| Formula | Space group | Functional | Result |
|---|---|---|---|
| Na2PaMoO6 | No. 12 | r2SCAN meta-GGA | E_hull 116 meV per atom; crystal binding energy relative to isolated atoms 5.79 eV per atom; mass per unit volume 5.96 g/cc; heat of formation with spin-orbit effects included -2.685 eV per atom |
| Nb6CrGa2 | No. 189 | r2SCAN meta-GGA | DOS at EF 0.86 per eV per atom |
| Ba2Pt5Cu5 | Pmmm | r2SCAN meta-GGA | ωp 3.63 eV; vF,rms 5.73 ×10⁵ m/s; ρλ 22.4 ×10⁻¹⁶ Ω m²; minimum unscreened plasma frequency 3.30 eV; maximum plasma energy ħω_p 4.11 eV; resistivity–mean free path product along the best axis 19.8 ×10⁻¹⁶ Ω m² |
| CuScHfSe4 | Imma | r2SCAN meta-GGA | E_f -1.41 eV per atom |
| Ba3Pt4Bi4 | No. 2 | r²SCAN+rVV10 | D(EF) with spin-orbit interaction 0.54 per eV per atom |
| Fr2CuI5 | Fmmm | r²SCAN+rVV10 | Cu 3d orbital occupancy per atom 9.8; DOS-weighted average of E − E_VBM over occupied Cu 3d states -1.23 eV; I 5p orbital occupancy per atom 5.4; DOS-weighted average of E − E_VBM over occupied I 5p states -1.97 eV |
| C5H6OS2 | P21/c | r²SCAN+rVV10 | B/G 2.26; P-wave velocity VP 3.44 km s⁻¹; transverse elastic wave velocity vt 1.81 km s⁻¹; Debye-averaged speed of sound 2.03 km s⁻¹; T_Debye 273 K; minimal lattice thermal conductivity (k_min) 0.80 W/mK |
| Ac3CrN5 | No. 140 | r2SCAN meta-GGA | in-plane (ab) electron effective mass 0.69 m0; electron effective mass along c 5.3 m0 |
| Hf6ZnSn2 | No. 189 | r2SCAN meta-GGA | ε″ (interband, 0.5 eV) 42; ε″ (interband, 0.75 eV) 26; ε″ (interband, 1 eV) 20; ε″ (interband, 1.25 eV) 19; ε″ (interband, 1.5 eV) 21; ε″ (interband, 2 eV) 23 |
| La6CoIn2C | R-3 | r2SCAN meta-GGA | E_f -0.34 eV per atom |
| YPtZn3 | No. 11 | r2SCAN meta-GGA | reflectivity at 450 nm 56 %; reflectivity at 550 nm 63 %; reflectivity at 633 nm 65 %; reflectivity at 650 nm 65 % |
| K2Sn2S5 | No. 15 | r²SCAN with spin–orbit coupling | spin-splitting energy ΔE (VB) 0.00 meV; k-linear spin-splitting coefficient of the valence band 0.00 eV Å; conduction-band spin splitting 0.00 meV; conduction-band spin-splitting constant α 0.00 eV Å |